Compound, Space group, Case, Method, Remark, Ionization energy [eV]
AlGaBAs3, Cm, "(010) slab, t_film = 9.4 Å", HSE06, -, 5.50
Al2SiS, I-42d, "(110) surface, 3.9 Å film", SCAN+rVV10, -, 5.42
URb2O4, I4/mmm, "(100) slab, t_film = 4.3 Å", TASK, -, 3.53
MgCN2, I-42d, "(110) slab, t_film = 15.8 Å", HISS, "doubtful: the cells may differ in a second way, such as a distortion that only some of them made, so their differences needn't come from the stated change", 7.67
SnS2, -, "O_S defect in a sheet, 1/24 substitution", HSEsol, -, 7.38
NiSeO3, Pnma, "(100) slab, t_film = 11.7 Å", HISS, not the ground state, 8.28
Pb2STe, -, sheet, PBEsol, doubtful: it relaxed to a cell whose proportions differ from the given one's by over 8%, 4.19
chalcopyrite AgGaS2, I-42d, "(110) surface, 8.0 Å film", LDA, -, 6.15
ScIn2N3, Immm, "(010) surface, 7.0 Å film", LDA, -, 4.51
HfRb4Te4, I-42m, "(110) slab, t_film = 5.2 Å", N12, -, 3.54
Hg3BeTe4, I-42m, "(100) slab, t_film = 6.3 Å", r2SCAN, -, 5.51
SnSe2, R-3m, "sheet, 1 layer", PBEsol+D3(BJ), -, 5.91
HfTeSe4, -, sheet, HSE06, -, 6.03
ordered PtS1.5Se0.5, -, "S_Se⁰ defect in a sheet, periodic cell with 36 atoms", HSEsol, doubtful, 6.71
HfP2O6F2, P-3m1, "sheet, 3L", r2SCAN+D3(BJ), -, 8.32
Li5NBr2, Immm, "(010) surface, 14.9 Å film", optB88-vdW, -, 3.35
TlAg2AsS4, I222, "(010) slab, t_film = 10.1 Å", v2-sregTM, -, 5.32
Pb2SrF6, Immm, "(110) slab, t_film = 10.1 Å", PBEsol, -, 6.56
InTl4I5, -, "(010) film, approximately 10 Å thick, with Na on the outermost In sites", HSE06, -, 5.30
RbSr2TaO5, Immm, "(010) surface, 12.5 Å film", r2SCAN+rVV10, -, 5.09
GaNa4I5, C2/m, "(100) slab, t_film = 19.7 Å", LDA, -, 5.34
Zn2Cd2MgSe5, R3m, "(11-20) slab, t_film = 6.2 Å", optPBE-vdW, -, 5.87
Rb2Te5, C2/m, "(001) slab, t_film = 5.1 Å", vdW-DF2, -, 3.65
InGa4As2Sb3, I-4m2, "(100) surface, 4.3 Å film", HISS, -, 5.19